DFT results

- HfW3B4 (space group Pmm2, orthorhombic): r2SCAN density 14.79 g/cm³, mean distance to the nearest neighbour 2.107 Å, lattice constant a 3.119 Å, lattice constant b 3.224 Å, lattice constant c 8.632 Å, mean distance from the Hf site to its 7 nearest neighbours 2.443 Å
- MoNi2P2 (space group P-3m1, trigonal): r2SCAN density 7.042 g/cm³, mean distance to the nearest neighbour 2.234 Å, lattice constant a 3.633 Å, lattice constant c 5.679 Å, mean distance from the Mo site to its 12 nearest neighbours 2.716 Å
- TiMo6 (space group R-3m, rhombohedral): r2SCAN density 9.477 g/cm³, mean distance to the nearest neighbour 2.692 Å, lattice constant a 4.449 Å, lattice constant c 19.12 Å, mean distance from the Ti site to its 8 nearest neighbours 2.741 Å
- ordered Rb0.5K0.5PbSb (space group P4mm, tetragonal): r2SCAN density 5.386 g/cm³, mean distance to the nearest neighbour 3.380 Å, lattice constant a 5.393 Å, mean distance from the Pb site to its 4 nearest neighbours 3.233 Å
- AsSeBr (space group P2_1/m, monoclinic): r2SCAN+D3(BJ) density 4.858 g/cm³, mean distance to the nearest neighbour 2.598 Å, lattice constant a 6.374 Å, lattice constant b 3.784 Å, lattice constant c 6.628 Å, β of the conventional cell 91.08 °
- HfPb2GeO8 (space group Immm): r2SCAN density 8.800 g/cm³, mean distance to the nearest neighbour 1.988 Å, lattice constant a 6.426 Å, lattice constant b 6.820 Å, lattice constant c 6.834 Å, mean distance from the Pb site to its 6 nearest neighbours 2.159 Å
- LuScAsTe (space group R3m, rhombohedral): r2SCAN density 7.289 g/cm³, mean distance to the nearest neighbour 2.797 Å, lattice constant a 3.987 Å, lattice constant c 20.97 Å, mean distance from the Lu site to its 6 nearest neighbours 2.949 Å
- Fr2Cd2BrCl5 (space group Amm2): HSE06 density 4.576 g/cm³, mean distance to the nearest neighbour 2.892 Å, lattice constant a 6.642 Å, lattice constant b 7.672 Å, lattice constant c 13.22 Å, mean distance from Cd to its 6 nearest neighbours 2.671 Å